Compound & Symmetry & Case & Functional & Remark & Result \\
\hline
unsupported 6-cation-layer slab model of the (100) surface of cubic fluorite CeO$_{2}$ (Fm-3m) & - & adsorbate: O as peroxide, atoms added per face per cell: 1, cell area: 29 Å² & r²SCAN+rVV10 & not checked against measurements & distance between cation planes 1 and 2, counting inward from the surface (average of top and bottom faces) 2.721 angstrom; distance between cation planes 2 and 3, counting inward from the surface (average of top and bottom faces) 2.720 angstrom; distance between cation planes 3 and 4, counting inward from the surface (average of top and bottom faces) 2.716 angstrom \\
non-crystalline In-Zn oxide of metal composition In:Zn = 1:3 & - & O atom (bonded to 1 In and 3 Zn; 3.38 Å from the defect) at an O vacancy holding one H (charge +1; as H on metal; the missing O was bonded to 1 In and 3 Zn; nearest metals Zn at 1.8 Å, Zn at 2.0 Å, In at 2.4 Å, Zn at 2.5 Å and Zn at 3.0 Å) & r2SCAN & such values missed their lab check; a learned potential made the glass & C_Q (e²qQ/h) of ¹⁷O -3.36 MHz; quadrupolar asymmetry parameter η$_{Q}$ 0.34 \\
solid Mo(dmamp)2(NtBu)2 & - & molecular solid, P-1, 2 f.u. per primitive cell, assumed isostructural with the tungsten analogue & PBE0-D4//rev-vdW-DF2 & the same calculation in rev-vdW-DF2 missed its lab check on differences between like compounds; melting and decomposition are ignored; this method overstates metal-organics' vapor pressures, on average over tenfold & base-10 logarithm of the vapor pressure in Pa at 25 °C 0.5; base-10 logarithm of the vapor pressure in Pa at 100 °C 4.1; base-10 logarithm of the vapor pressure in Pa at 150 °C 5.7; base-10 logarithm of the vapor pressure in Pa at 200 °C 7.0; T$_{subl}$ at p$_{sat}$ = 1 Torr 328 K \\
[TiF(OH)(H$_{2}$O)$_{4}$]+ (solvent: water) & - & six-coordinate octahedral, total spin 1/2 & ωB97M-V/SMD//B3LYP-D4 with no outer waters & - & WBO(Ti–F) 0.63; Wiberg bond index (WBI) between Ti and the hydroxo ligand 0.90; Ti–O$_{w}$ Wiberg bond index (min) 0.27; max. WBI(Ti–OH2) 0.33 \\
amorphous carbon hydrogenated to 36 at.% H (model composition C$_{96}$H$_{54}$) & - & reaction C-C + HBr → C-Br + H-C of one molecule with one C-C bond, at one 1.57 Å bond picked as typical, with the attacked C bonded to 1 H and 3 C, and the leaving C to 4 C at angles of 98°, 104° and 121° to the bond, at the transition state & r²SCAN+rVV10 & the glass is a bond-switching model; the highest of 2 saddles; the product is barely a minimum & Bader charge on the attacked C atom -0.03 e; QTAIM charge of the leaving C atom -0.02 e; Bader charge on the Br atom of the molecule -0.30 e; AIM charge on the hydrogen atom being transferred 0.04 e \\
monoclinic HfO2 & P21/c & C on O's site next to S on O's site, charge -1, spin 1/2, on the O site with 4 Hf at a mean 2.20 Å and the O site with 3 Hf at a mean 2.08 Å, about C1 symmetry, nucleus: Hf with 6 O at 2.09 to 2.21 Å and 1 S at 2.42 Å, 4.55 Å from the atom with the most spin & r²SCAN on HSE06 geometries & this charge is never the stable one & Voronoi atomic spin population ρ 0.040 electrons \\
α-aluminum oxide & R-3c & $\mathrm{Ni_{i}}$, total spin moment of 1 μB in the -1 charge state and 0 μB in the -2 charge state & r2SCAN & one charge is never the lowest (negative U); from an extrapolated curve; such values missed their lab check & E$_{rel}$ (q = -2, from the q = -1 geometry) 1.89 eV \\
Y/V co-substituted Pca2₁ HfO$_{2}$ (Y on 3.12% of cation sites, V on 3.12% of cation sites) & - & zero stress, single Hf$_{30}$YVO$_{64}$ SQS, homogeneous polarization switching via the tetragonal phase & HSE06 on r²SCAN+rVV10 geometries & not checked against measurements; the tetragonal structure is distorted & ferroelectric switching barrier 47.3 meV per formula unit \\
bilayer of BiTeBr (Te-Bi-Br from the bottom) with its upper layer shifted 5/6 of the cell's long diagonal from AbC CbA stacking & - & sites lettered from the bottom, anions in capitals, AbC AcB is at 1/3 & r²SCAN+rVV10 & not checked against measurements & E − E(AbC AcB) 53.33 meV per unit cell; vertical separation between the closest atomic planes of neighboring layers 3.639 angstrom; ΔV (top vacuum − bottom vacuum) -1574.5 mV \\
monoclinic P21/c ZrO$_{2}$ co-doped with Ba (6.25%) and Mo (6.25%) on the cation sublattice & - & cell and ions relaxed to zero stress, single Zr$_{28}$Ba$_{2}$Mo$_{2}$O$_{64}$ SQS cell & HSE06 on r²SCAN+rVV10 geometries & not checked against measurements; the monoclinic phase is strongly distorted & calculated energy gap (counting any defect levels) 3.42 eV \\
hydroxylated α-cristobalite SiO$_{2}$(101) (single silanols, 4.9 OH/nm²) & - & O atom (in H2IO3Si; bonded to 2 O) of the adsorbed product of the step O-SiH2I* + O3 → O-SiHI(OOOH)* (earlier: SiH2I2 binds at O-H and loses I as HI), adsorbed at an areal density of 0.61/nm² & r²SCAN on r²SCAN+rVV10 geometries & the product may have lower forms; less sure, as electrons probably drifted into a level that the hole pulls down & final-state Bader charge of O, including the core-hole charge 0.06 e; Bader electron gain ΔN of the adsorbate in response to core ionization (overestimates the transferred charge) 0.12 \\
Ag & Fm-3m & free-standing 0.71 nm thick (111) film, 3 atomic layers, with 6.9 H atoms/nm² adsorbed in an ordered layer on the top face, 300 K, current along [1-21] & PBEsol on rescaled r²SCAN geometries & not checked against measurements & ballistic conductance per unit width at E − E$_{F}$ = -0.2 eV 5.89 G₀/nm; ballistic conductance per unit width at E − E$_{F}$ = -0.1 eV 5.65 G₀/nm; ballistic conductance per unit width at E − E$_{F}$ = +0.1 eV 5.60 G₀/nm; ballistic conductance per unit width at E − E$_{F}$ = +0.2 eV 5.92 G₀/nm \\
cubic SrTiO$_{3}$ (Pm-3m) with Ce at 3.7% of the Ti positions and a dopant density of 6.2 × 10²⁰ /cm³ & - & regularly spaced neutral dopants, constrained to the pristine r2SCAN cell, no SO coupling & LAK on r²SCAN geometries & not checked against measurements; forms that distort the whole host were lower & energy shift upon doping of the lowest component of the split valence band maximum -0.084 eV; spectral weight of the lowest VBM-derived level 7 %; valence band edge shift due to doping (second split component from the bottom) -0.022 eV; spectral weight in the next-to-lowest level arising from valence band edge splitting 91 % \\
wurtzite Al$_{0.67}$Sc$_{0.33}$N(0001) thin-film capacitor with its top and bottom Pt(111) electrodes shorted together & - & 8 cation planes thick, ordered alloy with zigzag chains of the rarer cation, fcc Pt strained to fit the film, abrupt single-domain model, with Ru in place of the metal of the electrode's first plane at its top interface, at the bottom electrode & r²SCAN+rVV10 & this method missed its lab check; an electrode reconstructed; includes any change in the interface's bonding & electron barrier change ΔΦ$_{n}$ upon polarization switching (away from the electrode minus toward it) -0.42 eV; effective screening length -0.017 angstrom \\
wurtzite gallium nitride & - & $\mathrm{F_{i}}$-$\mathrm{Mg_{Ga}}$, charge -1, spin 1/2, about Cs symmetry, nucleus: N with 4 Ga at 1.94 to 1.96 Å, 2.77 Å from the atom with the most spin & HSE06 & - & principal component of A(¹⁴N) with the smallest absolute value 9.35 MHz; ¹⁴N HFC principal value A$_{ii}$ (second largest in magnitude) 9.47 MHz; principal ¹⁴N hyperfine coupling constant of largest magnitude 21.4 MHz; core-polarization contribution to the ¹⁴N isotropic hyperfine coupling constant -3.83 MHz \\
4H-silicon carbide & - & $\mathrm{V_{C}}$-$\mathrm{Sc_{Si}}$, most stable configuration of each charge state & r2SCAN & not checked against measurements & relaxation volume for q = +1, E$_{F}$ at the VBM 5.1 Å3; defect relaxation volume in charge state +1 at E$_{F}$ = E$_{CBM}$ 5.5 Å3; biaxial strain coefficient of the formation energy ((001) plane, tensile strain positive) in charge state +1, Fermi energy at the valence-band maximum -206 meV/%; strain derivative of the defect formation energy for uniaxial stress along [100] (tensile strain positive), charge state +1, E$_{F}$ at the VBM, minimum over defect orientations -97 meV/%; max. dE_f/dε over orientations (uniaxial stress ∥ [100], tensile ε > 0, q = +1, E$_{F}$ = E$_{VBM}$) -53 meV/% \\